| compound | theory | shortest bond from adsorbate C to surface Ru [Å] | shortest bond from adsorbate N to surface Ru [Å] | shortest bond from adsorbate O to surface Ru [Å] | longest C-N bond length within the adsorbate [Å] | C-C bond length within the adsorbate [Å] | C-H bond length within the adsorbate [Å] |
|---|---|---|---|---|---|---|---|
| CHC(O)NC* on Ru(10-15) | rev-vdW-DF2 | 2.05 | 2.19 | 2.15 | 1.43 | 1.49 | 1.11 |